Crystal, Space group, Method, Calculated band gap [eV]
Mg2TeSO8, P-4m2, B1WC, 4.98
Hf8Ru3Au, P4/mmm, BLYP, 0.00